{"formula": "amorphous In-Zn oxide (In:Zn = 1:1)", "case": "Zn atom (neighbours O at 1.88, 1.90 and 1.91 Å; nearest metal Zn at 2.70 Å; 2.88 Å from the defect) at interstitial H (charge +1; as a hydroxyl; nearest metals Zn at 2.5 Å, Zn at 2.5 Å, In at 2.6 Å, Zn at 2.9 Å and Zn at 2.9 Å)", "xc": "HSE06 ΔSCF on r2SCAN geometries", "remark": "not checked against measurements; a learned potential made the glass; without the cell's charged background, about 0.2 eV higher per unit of positive charge", "core-electron binding energy shift ΔCEBE of Zn 2p from the Zn mean in the defect-free film [eV]": 0.85}
{"formula": "cubic Os-Al compound OsAl", "sg": "Pm-3m", "case": "self-supporting film (orientation (100), thickness 3.15 nm), 21 atomic layers, both faces Al-terminated", "xc": "RPBE on rescaled r2SCAN geometries", "DOS at E_F [states/(eV atom)]": 0.628}
{"formula": "a-Al2O3/1L-MoS2 heterostructure", "case": "added S atom (bonded to 3 Al at 2.23 to 2.38 Å; 1.0 Å into the amorphous Al2O3 from the interface) at S on O's site (charge 0; 1.0 Å into the amorphous Al2O3 from the interface) in a stack", "xc": "HSE06 ΔSCF on HSE06+D3(BJ) geometries", "remark": "atoms' shifts narrowly missed their lab check; one small model of the interface; includes this model's interface dipole", "S 2p BE shift with respect to the mean line of pristine 1L MoS2 [eV]": -1.88}
{"formula": "monoclinic ZrO2", "sg": "P21/c", "case": "Ga on Zr's site, charge 0, spin 1/2, about C1 symmetry, nucleus: Zr with 7 O at 2.03 to 2.28 Å, 2.28 Å from the atom with the most spin", "xc": "PBEsol on HSE06 geometries", "remark": "a lower, rearranged state exists; the isotropic part is numerically unsure by about 3 MHz; the isotropic part lacks core polarization", "a_iso(⁹¹Zr) [MHz]": 6.99}
{"formula": "near-interface N vacancy complexed with 2 F atoms for SiO2 on the polar faces of GaN", "case": "1.3 Å into the GaN from interface 1, the Ga face, (0001), of GaN against SiO2", "xc": "r2SCAN", "remark": "one site in one model; the defect moves or rebonds away from this site; includes a wider rearrangement of the stack; a lower state of another sort isn't counted; its rebonding leaves an atom further out short of a bond; not checked against measurements", "passivation energy ΔE_pass w.r.t. molecular F2 at E_F − E_VBM = E_g/2 in GaN (< 0 if exothermic) [eV]": -7.64, "passivation reaction energy (negative if exothermic) from 2 HF, releasing H2 (Fermi level at mid-gap of GaN) [eV]": -2.00}
{"formula": "single Ga_Co defect in the first atomic layer of CoSi2(110) (Co/Si termination)", "xc": "rev-vdW-DF2", "remark": "this method missed its lab check on pure metals", "formation energy of substitutional Ga on the Co site relative to GaH3(g) − 3/2 H2(g) and ferromagnetic Co(s) [eV]": -1.00, "E_segr from a like site at 3.8 Å depth to this site (negative if exothermic) [eV]": -1.86}
{"formula": "amorphous In-Zn-O with In:Zn = 5:1", "case": "O atom (neighbours In at 2.08 Å (which has 4 O), In at 2.10 Å (5 O), In at 2.17 Å (6 O); 2.49 Å from the defect) at interstitial H (charge -1; as H on metal; nearest metals In at 1.8 Å, In at 1.9 Å, In at 2.1 Å, Zn at 3.1 Å and In at 3.4 Å)", "xc": "HSE06 on r2SCAN geometries", "remark": "such values missed their lab check; a learned potential made the glass; the structure isn't a minimum in HSE06; usually not the lowest form at this charge", "¹⁷O quadrupolar coupling constant C_Q [MHz]": 5.68, "EFG asymmetry parameter η": 0.39}
{"formula": "reaction Rh(CH2CHCHCH2)(Cp)* → Rh(CH2CHCCH2)(Cp)* + H* on Rh(211) precovered with 7.9 NH per nm²", "case": "1.78 nm² cell", "xc": "RPBE//rev-vdW-DF2", "apparent activation energy relative to the gas-phase reactant [eV]": 2.70}
{"formula": "wurtzite GaN with Gd on 33.3% of the cation sites", "case": "(0001) film at -2% biaxial strain, one quasi-random Ga32Gd16N48 cell, lowest unconstrained path found for polarization reversal in 48 formula units", "xc": "r2SCAN+rVV10", "remark": "not checked against measurements", "ΔE_sw (switching barrier) [meV per formula unit]": 50.1}
{"formula": "α-Al2O3", "sg": "R-3c", "case": "technetium incorporated on the aluminum sublattice, charge +1, spin 3/2, about C3 symmetry, nucleus: Al with 6 O at 1.84 to 1.99 Å, 3.56 Å from the atom with the most spin, mean of 3 alike", "xc": "HSE06", "remark": "the isotropic part lacks core polarization", "isotropic ²⁷Al HFCC [MHz]": 3.36, "axial part b of the aluminum-27 hyperfine interaction (A∥ = A_iso + 2b) [MHz]": 0.70}
{"formula": "cubic Y2O3", "case": "defect pair of zirconium incorporated on the yttrium sublattice and hafnium incorporated on the yttrium sublattice, charge +1, spin 1/2, on the Y site with 6 O at a mean 2.28 Å and the Y site with 6 O at a mean 2.28 Å, about C1 symmetry, nucleus: Y with 6 O at 2.23 to 2.44 Å, 3.82 Å from the atom with the most spin", "xc": "r2SCAN on HSE06 geometries", "remark": "hardly checked against measurements for such a metal; the isotropic part lacks core polarization", "A_iso(⁸⁹Y) [MHz]": -18.6, "anisotropic ⁸⁹Y hyperfine parameter b (A∥ = a + 2b) [MHz]": -2.88}
{"formula": "gaseous GaMe2(acac)", "case": "name: (acetylacetonato)dimethylgallium", "xc": "G0W0@ωB97X-D3(BJ)//ωB97X-D3(BJ)", "remark": "not checked against measurements", "BE of occupied level 14 (levels counted from the highest, degeneracies grouped) [eV]": 15.2, "BE of occupied level 15 (levels counted from the highest, degeneracies grouped) [eV]": 15.5, "BE of occupied level 16 (levels counted from the highest, degeneracies grouped) [eV]": 16.5, "BE of occupied level 17 (levels counted from the highest, degeneracies grouped) [eV]": 16.7, "BE of occupied level 18 (levels counted from the highest, degeneracies grouped) [eV]": 18.3, "BE of occupied level 19 (levels counted from the highest, degeneracies grouped) [eV]": 19.5}
{"formula": "*N2H4 → *NH2NH + *H on CH2CHCHCH2*-precovered Ru(0001), 2.0 CH2CHCHCH2* nm⁻²", "case": "1.02 nm² cell", "xc": "optB88-vdW//rev-vdW-DF2", "remark": "the same calculation in rev-vdW-DF2 missed its lab check on clean surfaces' barriers", "forward activation barrier from the adsorbed reactant [eV]": 0.79, "reverse activation energy relative to the separately adsorbed products [eV]": 1.52, "coverage-induced shift of the transition-state energy from its clean-surface value, both relative to the gas phase [eV]": 0.38}
{"formula": "amorphous Ga-Zn oxide (Ga:Zn = 1:5)", "case": "O atom (bonded to 2 Ga and 1 Zn; 2.88 Å from the defect) at an O vacancy holding one H (charge +1; as H on metal; the missing O was bonded to 2 Ga and 1 Zn; nearest metals Ga at 1.9 Å, Ga at 2.0 Å, Zn at 2.6 Å, Zn at 3.0 Å and Zn at 3.4 Å)", "xc": "r2SCAN", "remark": "such values missed their lab check; a learned potential made the glass", "¹⁷O quadrupolar coupling constant C_Q [MHz]": -4.03, "EFG asymmetry parameter η": 0.43}
{"formula": "aqueous conversion of [Hg(NH2OH)(OH)(H2O)2]⁺ (distorted seesaw, singlet, ligand bound by 1 amine N, protonated at O on N) to [Hg(NH2OH)(OH)]⁺ (linear, singlet, ligand bound by 1 amine N, protonated at O on N)", "case": "balanced by liquid water; ligand, in any protonation state: hydroxylamine", "xc": "ωB97M-V/SMD//B3LYP-D4 with no outer waters", "remark": "not checked against measurements", "standard Gibbs energy change (ΔG°, 25 °C) [kJ/mol]": -6.5}
{"formula": "Ba-W co-doped Pbcn HfO2 (3.12 cat.% Ba, 3.12 cat.% W)", "case": "stress-free, one quasi-random Hf30BaWO64 cell", "xc": "r2SCAN", "remark": "not checked against measurements", "energy above the polar orthorhombic phase (Pca2_1) [meV per formula unit]": -10.7}
{"formula": "In dangling bond (backed by two As and two O) with added F near the interface of Al2O3 on In-terminated InAs(001)", "case": "1.0 Å into the InAs from interface 1, the upper cation-terminated (001) face of InAs against Al2O3", "xc": "HSE06", "remark": "one site in one model; the site was built around H, so may be tight; a lower structure may be missing; the passivant also bonds to other atoms; not checked against measurements", "binding energy of F relative to an interstitial F 7.3 Å into the InAs, E_F at the VBM of InAs (positive = bound) [eV]": 0.28, "binding energy of F (positive for bound) referenced to the F interstitial 7.3 Å deep in InAs, E_F at midgap of InAs [eV]": 0.43, "energy to release F into an interstitial site 7.3 Å into InAs, Fermi level at the InAs conduction-band minimum [eV]": 0.43}
{"formula": "amorphous GeSe", "case": "reaction Ge-Se + H2 → Ge-H + H-Se of one molecule with one Ge-Se bond, at one 2.48 Å bond picked for a low transition state, with the attacked Ge bonded to 2 Se and 2 Ge, and the leaving Se to 2 Ge at an angle of 86° to the bond", "xc": "rev-vdW-DF2 on r2SCAN+rVV10 geometries", "remark": "barely checked against measurements; a learned potential made the glass; probably about 0.2 eV too low, to judge by coupled cluster on molecules", "E(TS) − E(free molecule) − E(empty glass) [eV]": 0.98, "activation energy relative to the molecule's lowest-energy state next to the bond [eV]": 0.94}
{"formula": "surface step Ir(CH2CHCHCH2)* + O* → Ir* + CH2CHCH(CH2)O* on the Ir(100) surface", "xc": "RPBE//rev-vdW-DF2", "remark": "this method puts whole depositions too far uphill", "reaction energy with each species adsorbed separately [eV]": 0.77}
{"formula": "wurtzite GaN with Ca on 4.17% of the cation sites and Sn on 4.17% of the cation sites", "case": "stress-free, one quasi-random Ga44Ca2Sn2N48 cell, single domain", "xc": "r2SCAN+rVV10", "remark": "not checked against measurements", "piezoelectric coefficient e33 [C/m2]": 0.88, "piezoelectric coefficient e31 [C/m2]": -0.46, "piezoelectric coefficient e15 [C/m2]": -0.33, "thin-film piezoelectric stress constant e31,f (clamped) [C/m2]": -0.71}
{"formula": "α-cristobalite SiO2(101) with 4.9 single silanols per nm²", "case": "reaction O-Ta(NMe2)4* + O3 → O-Ta(NMe2)3(NMeCH2-OOOH)* (oxidant's insertion; following O-H* + Ta(NMe2)5 → O-Ta(NMe2)4* + HNMe2; the grafted Ta is bonded to one O of the surface), 1.63 nm² cell", "xc": "HSE06-D3(BJ)//r2SCAN+rVV10", "remark": "not checked against measurements; a higher saddle may lie on the way; a spin crossing wasn't calculated; one determinant describes ozone poorly", "transition-state energy relative to the separated reactants [eV]": -0.60, "backward barrier from an intermediate [eV]": 1.80}
{"formula": "reaction Hf(cyclo[C(CH2)CHCHCHCH])* → Hf* + cyclo[C(CH2)CHCHCHCH]* on Hf/N-terminated HfN(100)", "xc": "optB88-vdW//rev-vdW-DF2", "remark": "the same calculation in rev-vdW-DF2 missed its lab check; DFT didn't follow the whole path", "forward activation barrier from the adsorbed reactant [eV]": 1.56}
{"formula": "wurtzite ZnO with Cd on 25% of the cation sites", "case": "(0001) film at +3% biaxial strain, one quasi-random Zn36Cd12O48 cell, uniform polarization reversal through the layered hexagonal structure", "xc": "HSE06 on r2SCAN+rVV10 geometries", "theoretical bandgap (at the transition state) [eV]": 2.24}
{"formula": "rock salt Al0.75Sc0.25N with C on 4.17% of the anion sites and O on 4.17% of the anion sites", "case": "stress-free, one quasi-random Al36Sc12C2N44O2 cell", "xc": "PBEsol", "remark": "not checked against measurements", "a-axis length [Å]": 4.181}
{"formula": "NbSi2", "sg": "P6222", "case": "W on Nb's site, rich limits set by the pure elements or spontaneous vacancies, ignoring other compounds", "xc": "PBEsol on r2SCAN geometries", "remark": "not checked against measurements", "solution energy of W under Nb-rich conditions, relative to bulk W [eV]": 0.80, "solution energy of W under Si-rich conditions, relative to bulk W [eV]": -1.17}
{"formula": "orthorhombic zirconium silicide (ZrSi2)", "sg": "Cmcm", "case": "cobalt diffusion by exchange with a vacancy, on Si's site, paired with a vacancy of Si, axes c < a < b", "xc": "RPBE on r2SCAN geometries", "remark": "the same calculation in r2SCAN missed its lab check", "extrinsic diffusion activation energy (fixed vacancy concentration) [eV]": 1.12}
{"formula": "a single In adatom on monolayer 1T-PtSe2", "xc": "transition-state theory on HSE06//r2SCAN+rVV10 with r2SCAN+rVV10's prefactor", "remark": "the same calculation in r2SCAN+rVV10 missed its lab check on barriers; may depend on the cell and k-mesh; only a scale, as the barrier is under 3 kT", "k_hop per path along the easiest direction (T = 250 °C) [s⁻¹]": 1.1e+11, "k_hop per path along the easiest direction (T = 400 °C) [s⁻¹]": 2e+11}
{"formula": "Y,V co-doped antipolar orthorhombic Pbca ZrO2 with 6.25% Y and 6.25% V on the cation sites", "case": "stress-free, one quasi-random Zr28Y2V2O64 cell", "xc": "HSE06 on r2SCAN+rVV10 geometries", "remark": "not checked against measurements", "energy above the polar orthorhombic phase (Pca2_1) [meV per formula unit]": 28.1}
{"formula": "arsenic on the gallium site near the HfO2/GaAs(110) interface", "case": "1.1 Å into the GaAs from interface 2, the lower (110) face of GaAs against HfO2, at a site bonded to 3 As + 1 O", "xc": "TASK", "remark": "one site in one model; a metastable level in HSE06; the same calculation in HSE06 missed its lab check", "defect transition level (+2/+1) above E_V of GaAs [eV]": 0.07}
{"formula": "superlattice of alternating (001) layers of rock-salt MgO and ZnO", "case": "2 and 2 cation planes in turn, stress-free, space group P4/nmm, pseudocubic axes a ≤ b, single domain at 0 K and fixed strain", "xc": "PBEsol", "remark": "not checked against measurements; r2SCAN+rVV10 misses the rise in permittivity seen in real (Be,Mg)O films", "mean static relative permittivity": 16.2, "out-of-plane static dielectric constant": 15.1, "static dielectric constant ε_0 in the a direction": 16.8, "static dielectric constant along b": 16.8, "static permittivity ε_c": 15.1}
{"formula": "amorphous Ga-Zn-O with Ga:Zn = 5:1", "case": "O atom (bonded to 3 Ga; 3.15 Å from the defect) at an O vacancy (charge +2; the missing O was bonded to 3 Ga; nearest metals Ga at 2.1 Å, Ga at 2.6 Å, Ga at 2.7 Å, Ga at 2.9 Å and Ga at 3.8 Å)", "xc": "r2SCAN", "remark": "such values missed their lab check; a learned potential made the glass; includes a lasting rearrangement of the glass", "¹⁷O quadrupolar coupling constant C_Q [MHz]": 4.31, "EFG asymmetry parameter η": 0.39}
{"formula": "amorphous InGaZnO4 with no adsorbates or capping groups", "case": "etch step NF3(g) → F (on 2 Zn) + NF2 (on 1 O) (NF3 breaking its N-F bond), 1.16 nm² cell", "xc": "r2SCAN+rVV10", "remark": "one patch of a glass that a learned potential made", "outward dipole moment of the cell with the products adsorbed, relative to the unreacted surface [e Å]": -0.07}